{"compound": "Langmuir–Hinshelwood step Ni(tmeda)Cl2* + AlI3* → Ni(tmeda)Cl* + AlClI3* on Al-terminated Ni2Al3(10-11)", "system": "tmeda: tetramethylethylenediamine", "method": "harmonic transition-state theory on r²SCAN+rVV10//rev-vdW-DF2", "remark": "the same calculation in rev-vdW-DF2 missed its lab check on barriers; further bonds break past the saddle", "log10 of the forward rate constant in site⁻¹ s⁻¹ at 200 °C and unit coverages": 8.8, "log10 of the forward rate constant in site⁻¹ s⁻¹ at 300 °C and unit coverages": 9.5, "log10 of the forward rate constant in site⁻¹ s⁻¹ at 400 °C and unit coverages": 10.0}
{"compound": "reaction Ru(chd)(CO)3* → Ru(CO)3* + chd* on Al/Ru-terminated RuAl(110)", "system": "chd: 1,3-cyclohexadiene", "method": "harmonic transition-state theory on r²SCAN+rVV10//rev-vdW-DF2", "remark": "the same calculation in rev-vdW-DF2 missed its lab check on barriers; a lower path, on which other bonds change too, may exist; the barrier may be far too high, as the path may not begin at the reactant's lowest pose; DFT didn't follow the whole path; the slab's lower magnetic state isn't used", "log10 of the forward rate constant in s⁻¹ at 200 °C": -6.3, "log10 of the forward rate constant in s⁻¹ at 300 °C": -2.9, "log10 of the forward rate constant in s⁻¹ at 400 °C": -0.6, "log10(k_rev/s⁻¹) at 300 °C, per site at unit coverages": -8.5, "log10 of the reactive sticking probability at 300 °C": 0.0}
{"compound": "Ru(acac)3(ads) → Ru(acac)2(ads) + acac(ads) on NH-precovered Ru(0001) (5.7 NH/nm²)", "system": "1.59 nm² cell, acac: acetylacetonate", "method": "harmonic transition-state theory on rev-vdW-DF2", "remark": "this method missed its lab check on clean surfaces' barriers; the barrier may be far too high, as the path may not begin at the reactant's lowest pose; DFT didn't follow the whole path; may be too fast, as any rise to the separated fragments isn't counted", "log10 of the forward rate constant in s⁻¹ at 200 °C": 4.7, "log10 of the forward rate constant in s⁻¹ at 300 °C": 6.0, "log10 of the forward rate constant in s⁻¹ at 400 °C": 6.9}
{"compound": "dissociation of adsorbed SiHF into adsorbed SiH and F on Ir(100)", "method": "harmonic transition-state theory on rev-vdW-DF2", "remark": "this method missed its lab check on barriers", "log10 of the forward rate constant in s⁻¹ at 200 °C": -2.0, "log10 of the forward rate constant in s⁻¹ at 300 °C": 0.5, "log10 of the forward rate constant in s⁻¹ at 400 °C": 2.3, "log10(k_rev/s⁻¹) at 300 °C, per site at unit coverages": 2.6}
{"compound": "the reaction Ni(iPr-dad)2* → Ni(CH3CH(CH3)NCHCHNC(CH3)CH3)(iPr-dad)* + H* on Ni/Si-terminated NiSi(111) precovered with 1.3 N(CH3)2 per nm²", "system": "1.54 nm² cell, iPr-dad: 1,4-diisopropyl-1,4-diazabutadiene", "method": "harmonic transition-state theory on optB88-vdW//rev-vdW-DF2", "remark": "the same calculation in rev-vdW-DF2 missed its lab check on clean surfaces' barriers; may be too fast, as any rise to the separated fragments isn't counted", "log10 of the forward rate constant in s⁻¹ at 200 °C": 4.9, "log10 of the forward rate constant in s⁻¹ at 300 °C": 6.4, "log10 of the forward rate constant in s⁻¹ at 400 °C": 7.4}
{"compound": "decomposition of adsorbed SiHCl3 to adsorbed SiCl3 and adsorbed H on silicon-terminated C54 TiSi2(111) with 5.9 preadsorbed iodine atoms per square nanometer", "system": "periodic surface cell of 1.36 square nanometres", "method": "harmonic transition-state theory on r²SCAN+rVV10//rev-vdW-DF2", "remark": "the same calculation in rev-vdW-DF2 missed its lab check on clean surfaces' barriers; the layer has a lower arrangement that the search missed; the barrier may be too high, as the path starts above the reactants' lowest state; the surface itself rearranges; the layer rearranges into a higher form than its reference, and a lower one may exist; may be too fast, as any rise to the separated fragments isn't counted", "log10 of the forward rate constant in s⁻¹ at 200 °C": -4.6, "log10 of the forward rate constant in s⁻¹ at 300 °C": -1.9, "log10 of the forward rate constant in s⁻¹ at 400 °C": 0.0, "log10 of the reactive sticking coefficient at 300 °C, neglecting site blocking by the layer": -15.2}
{"compound": "HCOOH* decomposition to HCOO* and H* on the (110) face of molybdenum carrying 2.3 acetylacetonate groups per square nanometer", "system": "1.75 nm² cell, acac: acetylacetonate", "method": "harmonic transition-state theory on optB88-vdW//rev-vdW-DF2", "remark": "the same calculation in rev-vdW-DF2 missed its lab check on clean surfaces' barriers; the layer has a lower arrangement that the search missed", "log10 of the forward rate constant in s⁻¹ at 200 °C": 8.1, "log10 of the forward rate constant in s⁻¹ at 300 °C": 9.0, "log10 of the forward rate constant in s⁻¹ at 400 °C": 9.6, "log10(k_rev/s⁻¹) at 300 °C, per site at unit coverages": 0.6}
{"compound": "reaction Rh(CH2CHCHCH2)(Cp)* → Rh(cyclo[CCHCHCHCH])(CH2CHCHCH2)* + H* on Rh(111) precovered with 1.9 (Cp) per nm²", "system": "periodic surface cell of 1.57 square nanometres", "method": "harmonic transition-state theory on RPBE//rev-vdW-DF2", "remark": "an adsorbate's ring lies on the surface, and has nearly left its metal; an adsorbed state may be short-lived; may be too fast, as any rise to the separated fragments isn't counted; the reactant is unbound in this method, so this means little", "log10 of the forward rate constant in s⁻¹ at 200 °C": 7.1, "log10 of the forward rate constant in s⁻¹ at 300 °C": 8.1, "log10 of the forward rate constant in s⁻¹ at 400 °C": 8.8}
{"compound": "reaction Ni(PF3)4* → Ni(PF3)3* + PF3* on Al/Ni-terminated NiAl(110) precovered with 11.0 H per nm²", "system": "periodic surface cell of 1.64 square nanometres", "method": "harmonic transition-state theory on RPBE//rev-vdW-DF2", "remark": "may be too fast, as any rise to the separated fragments isn't counted; the reactant is unbound in this method, so this means little", "log10 of the forward rate constant in s⁻¹ at 200 °C": 0.3, "log10 of the forward rate constant in s⁻¹ at 300 °C": 2.7, "log10 of the forward rate constant in s⁻¹ at 400 °C": 4.4}
{"compound": "the reaction SiH3CH3* → CH3* + SiH3* on Si-terminated CoSi2(111) precovered with 2.7 Me-amd per nm²", "system": "1.49 nm² cell, Me-amd: N,N'-dimethylacetamidinate", "method": "harmonic transition-state theory on optB88-vdW//rev-vdW-DF2", "remark": "the same calculation in rev-vdW-DF2 missed its lab check on clean surfaces' barriers; the layer rearranges into a lower form than its reference; the layer has a lower arrangement that the search missed; counts from the reactant's rearranged layer; the top may be too high, as its layer is in a higher form than the reactant's; the barrier may be too low, as DFT didn't follow the whole path", "log10 of the forward rate constant in s⁻¹ at 200 °C": -10.2, "log10 of the forward rate constant in s⁻¹ at 300 °C": -6.1, "log10 of the forward rate constant in s⁻¹ at 400 °C": -3.3}
{"compound": "reaction H2* + Br* → HBr* + H* on Mo/Si-terminated tetragonal MoSi2(110)", "method": "harmonic transition-state theory on optB88-vdW//rev-vdW-DF2", "remark": "the same calculation in rev-vdW-DF2 missed its lab check on barriers", "log10 of the forward rate constant in site⁻¹ s⁻¹ at 200 °C and unit coverages": -1.8, "log10 of the forward rate constant in site⁻¹ s⁻¹ at 300 °C and unit coverages": 0.6, "log10 of the forward rate constant in site⁻¹ s⁻¹ at 400 °C and unit coverages": 2.4, "log10(k_rev/s⁻¹) at 300 °C, per site at unit coverages": 12.0}
{"compound": "bond scission in CHCHCHCHC* to give CHCHC* and C2H2* on ZrSi2(021) with Si termination (axis convention c < a < b)", "method": "harmonic transition-state theory on rev-vdW-DF2", "remark": "this method missed its lab check on barriers", "log10 of the forward rate constant in s⁻¹ at 200 °C": 5.6, "log10 of the forward rate constant in s⁻¹ at 300 °C": 6.8, "log10 of the forward rate constant in s⁻¹ at 400 °C": 7.6, "log10(k_rev/s⁻¹) at 300 °C, per site at unit coverages": 2.1}
{"compound": "the reaction Si3H8* → SiH3SiHSiH3* + H* on Si-terminated TaSi2(10-12) precovered with 7.9 Br per nm²", "system": "1.53 nm² cell", "method": "harmonic transition-state theory on rev-vdW-DF2", "remark": "this method missed its lab check on clean surfaces' barriers; the surface itself rearranges; an adsorbed state may be short-lived; it may split as it lands; the layer has a lower arrangement that the search missed; the layer rearranges into a higher form than its reference, and a lower one may exist; may include a further rebuilding of the surface; only an estimate, as no saddle converged", "log10 of the forward rate constant in s⁻¹ at 200 °C": -7.4, "log10 of the forward rate constant in s⁻¹ at 300 °C": -4.2, "log10 of the forward rate constant in s⁻¹ at 400 °C": -1.8}